DFT results

AlN(10-10), with one OH on each top Al and one H on each top N, after adsorbing 2.2 HF per nm², removal of one surface atom as NH3(g), 0.93 nm² cell; HSE06//r2SCAN+rVV10 (remark: not checked against measurements; a rebuilt layer, which a real surface needn't reach; an upper bound; the starting surface has a lower form); E_removal (easiest site found, any ligands from the surface): 0.08 eV
Cu2O(100) with 5.6 bridging OH/nm² (model of native copper oxide), reaction O-[C4H12NSi]* + Ru(EtCp)2 → O-Ru(EtCp)* + [C4H12NSi]EtCp (Ru(EtCp)2 = bis(ethylcyclopentadienyl)ruthenium) at a full inhibitor layer of bis(dimethylamino)dimethylsilane (bound by SiMe2(NMe2)2 + H* → SiC4H12N* + C2H7N; 1.4 per nm²), less one molecule per cell,, A = 1.43 nm² per cell; optB88-vdW//r2SCAN+rVV10 (remark: not checked against measurements; from a constrained structure, not a true saddle); TS energy relative to separated reactants: 3.35 eV; ΔE‡ (from the adsorbed state): 4.79 eV
surface reaction MoO2F2(ads) + Al(ads) → MoO2F(ads) + AlF(ads) on Mo(110); rev-vdW-DF2 (remark: this method puts whole depositions too far uphill); reaction energy at infinite separation of the adsorbed species: -0.93 eV
amorphous indium gallium zinc oxide (In:Ga:Zn = 1:1:2 in atomic ratio) with interstitial hydrogen, q = -1, d(H–Zn) = 1.63 Å, d(H–In) = 1.87 Å, d_min(H···O) = 2.48 Å; r2SCAN meta-GGA (remark: a learned potential made the glass; this method's wavenumbers just missed their lab check); top harmonic frequency among the H vibrations: 1642 cm-1; Bader charge of the hydrogen atom: -0.42 e
pristine Cu(111), reaction Hf(NMe2)4 → Hf(NMe2)3* + NMe2* (Hf(NMe2)4 = tetrakis(dimethylamido)hafnium) at a full inhibitor layer of methanethiol (bound by MeSH → CH3S* + ½ H2; 6.1 per nm²), surface cell area 1.48 nm², p = 10 Pa; transition-state theory on r2SCAN+rVV10 (remark: not checked against measurements; a surface atom is drawn up, over an unknown barrier; an unconfirmed saddle; with estimated vibrations); log10(A / s⁻¹) for the reaction from the adsorbed state at 250 °C: 9.9; log10[k(250 °C)/s⁻¹] for the adsorbed precursor state reacting: -12.4
a-In-Ga-O (cation ratio In:Ga = 1:1), In atom (bonded to 5 O at 2.09 to 2.23 Å), quenched structure 3, no defects; r2SCAN with semicore states (remark: such values missed their lab check, which had only other elements; a learned potential made the glass); ¹¹⁵In nuclear quadrupole coupling constant (C_Q): 232 MHz
gaseous WO2(HCOO)Cl; ωB97X-D3(BJ); electric dipole magnitude: 4.29 D
silicon, substitutional Au atom complexed with the H interstitial (Au_Si–H_i), N↑ − N↓ equivalent to 1 μB at q = +1 and 2 μB at q = 0; HISS (remark: the spin is unsure; such values missed their lab check); reorganisation energy λ for q = +1, starting at the q = 0 equilibrium geometry: 0.11 eV; mean number of phonons emitted (Huang–Rhys factor) on relaxing in charge state +1 from the charge 0 geometry: 4.7; effective harmonic phonon energy of the q = +1 potential energy curve in the +1/0 configuration coordinate diagram: 23 meV; reorganisation energy λ for q = 0, starting at the q = +1 equilibrium geometry: 0.11 eV; mean number of phonons emitted (Huang–Rhys factor) on relaxing in charge state 0 from the charge +1 geometry: 4.9; effective harmonic phonon energy of the q = 0 potential energy curve in the +1/0 configuration coordinate diagram: 23 meV
amorphous Ga2O3, O atom (neighbours Ga at 1.85 Å (which has 4 O), Ga at 1.89 Å (4 O), Ga at 2.05 Å (5 O); 3.57 Å from the defect) at an O vacancy (charge 0; the missing O was bonded to 2 Ga; nearest metals Ga at 1.3 Å, Ga at 1.6 Å, Ga at 3.0 Å, Ga at 3.5 Å and Ga at 3.7 Å); LAK on r2SCAN geometries (remark: such values missed their lab check; a learned potential made the glass; includes a lasting rearrangement of the glass); ¹⁷O QCC (C_Q): 5.14 MHz; quadrupole asymmetry parameter η: 0.66
β-ZrF4 (100) surface, reaction Zr(OCH3)* + F* + CH3OH(g) → Zr(OCH3)2* + HF(g) at a top Zr atom (originally bonded to 6 F), surface area of 1.54 nm² per cell; RPBE//r2SCAN+rVV10 (remark: not checked against measurements; a state may be metastable); ΔE_uptake of the ligand: 0.57 eV
alpha-quartz silica in P3_221, substitutional Hf impurity at the Si site complexed with a Si-site vacancy (HfSi–VSi), charge 0, atom: O with 2 O at 1.44 to 1.48 Å and 1 Hf at 2.44 Å, part of the defect; r2SCAN meta-GGA; ground-state q_Bader(O): -0.14 e; Δq_Bader(O) relative to the pristine bulk: 1.48 e
single H2O inserted into amorphous In-Ga-Zn oxide (3:1:1 cation ratio) as an intact molecule or an OH pair, at a site beside a void where it rests at charge 0 as a whole molecule, with O bonded to In at 2.33 Å, In at 2.59 Å; HISS (remark: a learned potential made the glass; not checked against measurements, and a related check on crystals missed; one site in one model); E(2 OH) − E(intact molecule): -0.06 eV
gas-phase reaction (CH3)2NNH2 → CH3NCH2 + NH3; transition-state theory on CCSD(T)//PBE0-D3(BJ) with Lindemann falloff (remark: the same calculation in ωB97M-V missed its lab check on main-group rates); log10(k/s⁻¹) at 300 °C and 100 Pa N2: -13.9
gaseous Cu(PMe3), name: (trimethylphosphine)copper; ωB97X-D3(BJ); Hirshfeld charge of the copper atom: -0.20 e; Hirshfeld charge on the trimethylphosphine ligand: 0.20 e; Hirshfeld Nα − Nβ for the Cu atom: 0.88; spin population on PMe₃ (Hirshfeld): 0.13
Ruddlesden-Popper Sr3Ti2O7 with 2 Al for Ti and 1 O vacancy in 2 formula units, lowest arrangement found, stress-free, space group Cmmm, the ideal Ruddlesden-Popper cell's axes a ≤ b; DFT (PBEsol) (remark: the same calculation in PBEsol on the r2SCAN+rVV10 structure missed its lab check); electronic contribution to the permittivity along a: 4.43; ε∞ (E ∥ b): 4.43; ε^∞_cc: 4.52
amorphous multicomponent oxide with In, Ga and Zn cations in a mole ratio of 2:1:2, O atom (neighbours Ga at 1.84 Å (which has 3 O), In at 2.12 Å (4 O), In at 2.24 Å (6 O); 3.06 Å from the defect) at an O vacancy (charge +1; the missing O was bonded to 2 In, 1 Ga and 1 Zn; nearest metals Ga at 1.8 Å, Zn at 1.9 Å, In at 2.7 Å, In at 2.8 Å and Zn at 3.3 Å); r2SCAN meta-GGA (remark: not checked against measurements; a learned potential made the glass; this form is never the stable one in HSE06); ¹⁷O a_iso: -39.4 MHz; ¹⁷O hyperfine coupling Axx (smallest-magnitude principal value): -28.3 MHz; principal ¹⁷O HFCC (middle in magnitude): -28.7 MHz; largest-magnitude principal value of the ¹⁷O hyperfine tensor: -61.3 MHz
interstitial O in amorphous In-Ga-Zn oxide (In:Ga:Zn = 3:1:2), at a site where it rests at charge 0 as a peroxide ion, with O bonded to Zn at 2.16 Å, In at 2.21 Å, In at 2.40 Å, and O bonded to In at 2.12 Å, In at 2.25 Å, Fermi level at the conduction band minimum, against ½O2; HSE06 (relaxed in HSE06) (remark: a learned potential made the glass; not checked against measurements, and a related check on crystals missed; one site in one model; includes a lasting rearrangement of the glass); E^f (q = -1): 0.10 eV; E^f (q = -2): -1.15 eV
CoSi2(111) (bare, Si-Co-Si termination), C atom (in CH3AlCl; bonded to 3 H and Al) of reacted AlMe2Cl (split into CH3AlCl (on Co and Si) and CH3 (on Si)), surface coverage 0.91 nm⁻²; r2SCAN ΔSCF on r2SCAN+rVV10 geometries (remark: its lab check passed, but had no case like this; other products may be lower); C 1s core-level binding energy relative to EF (calibrated against one experimental peak): 283.32 eV
magnesium-doped ZrO2, antipolar orthorhombic phase (Pbca), 3.12% of cation sites doped, 1.56% of oxygen sites vacant as compensation, polar-phase (001) in-plane lattice, ε∥ = 0%, this phase in its lowest-energy epitaxial orientation, single quasirandom Zr31MgO63 supercell; HSE06 on r2SCAN+rVV10 geometries (remark: not checked against measurements); computed band gap (counting any defect levels): 5.2 eV
pristine W(110), reaction MoCl5 → MoCl5* (between the inhibitors) at a full inhibitor layer of 1-hexene (bound by BuCHCH2 → C6H11* + ½ H2; 3.4 per nm²), surface cell area 1.48 nm², p = 10 Pa; transition-state theory on rev-vdW-DF2//r2SCAN+rVV10 (remark: not checked against measurements; from a constrained structure, not a true saddle; the adsorbed precursor is ionized, so this holds only at about one per cell; the inhibitors move aside, over an unknown barrier; the top may be a constrained point on the way into the layer; with estimated vibrations); log10 of the site-normalised net rate (s⁻¹) at 250 °C, parallel reactions not considered: 3.5; log10 of the site-normalised net rate (s⁻¹) at 400 °C, parallel reactions not considered: 4.1; log10 of the site-normalised net rate (s⁻¹) at 550 °C, parallel reactions not considered: 3.9
amorphous HfO2 on amorphous Al2O3, Al atom (bonded to 4 O at 1.74 to 1.75 Å; 5.6 Å into the amorphous Al2O3 from the interface) in a stack; PBEsol ΔSCF on HSE06 geometries (remark: atoms' shifts narrowly missed their lab check; one small model of the interface; the frozen core made Al's shifts 12% off in test molecules); Al 2p core-level shift with respect to the mean binding energy in the a-Al2O3 interior: -0.24 eV; Al 2p BE shift due to initial-state effects, relative to the average BE inside the a-Al2O3 layer: -0.29 eV; Al 2p binding-energy shift due to final-state effects (reference: average line inside the amorphous Al2O3 film): 0.05 eV
the aqueous conversion of [MoO2(H3SiO4)2(H2O)2] (distorted octahedral, singlet, ligand bound by 2 O, protonated at O ×6) to [MoO2(H3SiO4)2(H2O)] (trigonal bipyramidal, singlet, ligand bound by 2 O, protonated at O ×6), balanced by liquid water; ligand, in any protonation state: silicate; ωB97M-V/SMD//B3LYP-D4 with no outer waters (remark: not checked against measurements); ΔG°(25 °C): 0.1 kJ mol⁻¹
α-Al2O3 in R-3c, H on O's site; DD-RSH-CAM (remark: the carriers may be the host's own; a further charge may be stable; this method missed its lab check); highest stable charge state: 1 e; lower end of the stable charge-state range: -1 e
CaHfO3 in its perovskite form, orthorhombic Pnma film, (001) epitaxy, isotropic in-plane strain 0%; DD-PBE0 on r2SCAN+rVV10 geometries (remark: not checked against measurements; functionals give different space groups); computed band gap: 6.7 eV
methyl-terminated OSG (SiCOH) with Me/Si ≈ 0.33 (Si30C10O55H30 cell), one CO molecule; transition-state theory on r2SCAN+rVV10 (remark: not checked against measurements; the glass is a bond-switching model; uncertain by an order of magnitude or more; a real film may be far more permeable; in some cells the gas only turns or shifts at the saddle, or the top is approximate, as no saddle converged, or a lower path may be missing); lg P at 25 °C (permeability P in mol/(m·s·Pa), dilute permeant, median over 5 cells): -21.9; lg P at 200 °C (permeability P in mol/(m·s·Pa), dilute permeant, median over 5 cells): -19.3; lg P at 400 °C (permeability P in mol/(m·s·Pa), dilute permeant, median over 5 cells): -17.9
cyclo[CH(SiCl2)CHCHCHCH]* → Cp(ads) + SiCl2* on the Ni/Si-terminated (111) surface of NiSi; rev-vdW-DF2 (remark: this method missed its lab check; the barrier may be too low, as DFT didn't follow the whole path); ETS − EIS, with the adsorbed reactant as initial state: 0.56 eV
(0001) surface of rhenium carrying 3.8 F per nm² on the terrace, etch step *ReF + *F → ReF2(g) (the Re is an adatom, and takes F from the terrace), surface area of 1.05 nm² per cell; RPBE//r2SCAN+rVV10 (remark: not checked against measurements); reaction energy to the adsorbed products, before desorption: -0.37 eV; reaction energy with the product kept adsorbed in its lowest-energy geometry found: -0.46 eV
Ta(100) substrate with a pseudomorphic Pt coating; rev-vdW-DF2 (remark: the same calculation in r2SCAN+rVV10 missed its lab check on wetting; the program warned about an electronic state); average energy per atom to desorb the whole first monolayer as free atoms: 7.64 eV
underdense amorphous InGaZnO4 of density 5.24 g/cm³, O atom (bonded to 2 In and 1 Zn; 3.50 Å from the defect) at an O vacancy holding two H (charge 0; as two H on metals; the missing O was bonded to 2 In and 2 Zn; nearest metals In at 1.9 Å, In at 2.2 Å, Zn at 2.3 Å, Zn at 2.3 Å and Ga at 3.4 Å); r2SCAN meta-GGA (remark: such values missed their lab check; a learned potential made the glass); ¹⁷O QCC (C_Q): 5.31 MHz; quadrupole asymmetry parameter η: 0.58
ML-MoS2 with a substitutional O density of 2.9 nm⁻² on S sites, removal of one surface atom as MoO3(g), surface area of 1.40 nm² per cell; rev-vdW-DF2//r2SCAN+rVV10 (remark: not checked against measurements; an upper bound); E_removal (easiest site found, any ligands from the surface): 12.02 eV
tetragonal molybdenum disilicide in I4/mmm, free-standing (001) slab, 0.78 nm thick,, 6 atomic layers thick, terminated on each side by Si 1.29 Å above the next Mo plane before relaxation, ordered top-side Cl adsorption at 9.7×10¹⁴ atoms/cm²; r2SCAN meta-GGA (remark: this method missed its lab check on elements' work functions); mean work function φ (upper and lower surfaces): 4.87 eV
4H-SiC in P63mc, Co on Si's site, on the hexagonal site of Si, net spin 3 μB at charge 0 and 4 μB at charge -1, in a metastable form at charge 0; DD-r2SCAN (remark: the spin is unsure); generalised configuration coordinate offset ΔQ between the 0 and -1 charge states: 0.72 amu^½ Å; largest shift in atomic position between the relaxed 0 and -1 charge states: 0.05 Å